1. SrAg$_{2}$SiSSe$_{3}$ in P1: PBEsol ΔE$_{f}$ -0.77 eV atom⁻¹
2. cadmium mercury telluride CdHg$_{3}$Te$_{4}$ in Pmm2: PET-OMat-S (machine-learned potential) ΔE$_{f}$ -0.23 eV atom⁻¹
3. Re-Al-Pb compound ReAlPb in P4/nmm: r2SCAN ΔE$_{f}$ 0.20 eV atom⁻¹
4. Pt-Rh-Al compound PtRh$_{2}$Al$_{4}$ in Cmmm: rev-vdW-DF2 ΔE$_{f}$ -0.94 eV atom⁻¹
5. titanium tungsten carbide Ti$_{4}$WC$_{4}$ in I4/m: optB88-vdW (remark: doubtful: it includes the strain energy of another functional's geometry) ΔE$_{f}$ -0.80 eV atom⁻¹
6. Mn2SnNi9 in P-3m1: r2SCAN ΔE$_{f}$ -0.16 eV atom⁻¹
7. In6AsP2Sb3 in C2/m: PBEsol ΔE$_{f}$ -0.01 eV atom⁻¹
8. osmium ruthenium iron phosphide OsRuFe$_{2}$P$_{8}$ in C2/m: HSE06 ΔE$_{f}$ -0.51 eV atom⁻¹
9. barium lead lutetium oxide BaPbLu$_{4}$O$_{8}$ in Amm2: r2SCAN ΔE$_{f}$ -3.27 eV atom⁻¹
10. V-Nb compound V$_{3}$Nb in P4/mmm: SevenNet-l3i5 (machine-learned potential) ΔE$_{f}$ 0.05 eV atom⁻¹
11. Au-Sn compound AuSn$_{2}$ in Pnnm: HSE06 ΔE$_{f}$ -0.09 eV atom⁻¹ [expt.: AuSn2 (ε, orthorhombic, Pbca): formation enthalpy -42.5 kJ/mol]
12. rubidium sodium zinc antimonide RbNaZn$_{2}$Sb$_{2}$ in P$\bar{3}$m1: vdW-DF (remark: doubtful: it includes the strain energy of another functional's geometry) ΔE$_{f}$ -0.40 eV atom⁻¹
13. Ta-Nb-Au-Ga compound TaNb$_{2}$Au$_{6}$Ga$_{3}$ in Cmmm: LDA (remark: doubtful: it includes the strain energy of another functional's geometry) ΔE$_{f}$ -0.13 eV atom⁻¹
14. W-Ni compound WNi$_{2}$ in Cmcm: HSE06 ΔE$_{f}$ 0.05 eV atom⁻¹
15. CaMgSe2 in Cmcm: PET-OMAD-S+D3(BJ) (machine-learned potential) ΔE$_{f}$ -1.59 eV atom⁻¹
16. Ti-Tl compound Ti$_{2}$Tl in I4/mmm: rSCAN ΔE$_{f}$ -0.03 eV atom⁻¹
17. CdMg$_{5}$S$_{4}$Te$_{2}$ in P3m1: HSE06 ΔE$_{f}$ -1.20 eV atom⁻¹
18. Y2WMo in P4mm: LDA ΔE$_{f}$ 0.18 eV atom⁻¹
19. Hf-Cu-Zn compound HfCuZn in P$\bar{6}$m2: MS0 ΔE$_{f}$ -0.23 eV atom⁻¹
20. Cs2SrCaCl6 in Fm-3m: r2SCAN+D3(BJ) (remark: doubtful: it includes the strain energy of another functional's geometry) ΔE$_{f}$ -2.68 eV atom⁻¹
21. Ca2ZnO3 in C2/m: r2SCAN ΔE$_{f}$ -2.60 eV atom⁻¹
22. La-Ru-Zn compound La$_{2}$Ru$_{2}$Zn in Immm: vdW-DF-cx (remark: doubtful: it includes the strain energy of another functional's geometry) ΔE$_{f}$ -0.22 eV atom⁻¹
23. CsK2AsO4 in I-42m: PBEsol ΔE$_{f}$ -1.73 eV atom⁻¹
24. BaSI in Immm: r2SCAN ΔE$_{f}$ -1.96 eV atom⁻¹
25. calcium palladium arsenide Ca$_{2}$Pd$_{3}$As in R$\bar{3}$m: PBEsol ΔE$_{f}$ -0.79 eV atom⁻¹
26. Ge6S2Se3Te in P2/m: r2SCAN+rVV10 ΔE$_{f}$ -0.15 eV atom⁻¹
27. barium strontium indium oxide Ba$_{2}$SrInO in P4/mmm: HSE06 (remark: doubtful: it includes the strain energy of another functional's geometry) ΔE$_{f}$ -1.28 eV atom⁻¹
28. silver zinc indium selenide AgZnInSe$_{3}$ in Cm: r2SCAN ΔE$_{f}$ -0.62 eV atom⁻¹
29. CaPb$_{4}$Se$_{3}$S$_{2}$ in Cm: PBEsol ΔE$_{f}$ -0.85 eV atom⁻¹
30. YGe$_{2}$TaO$_{8}$ in I$\bar{4}$m2: SCAN ΔE$_{f}$ -2.60 eV atom⁻¹
31. zirconium tantalum niobium oxide Zr$_{2}$Ta$_{3}$Nb$_{3}$O$_{12}$ in P1: r2SCAN+D3(BJ)-ATM (remark: doubtful: it includes the strain energy of another functional's geometry) ΔE$_{f}$ -2.88 eV atom⁻¹
32. FrTlInCl3 in Cmmm: r2SCAN ΔE$_{f}$ -1.39 eV atom⁻¹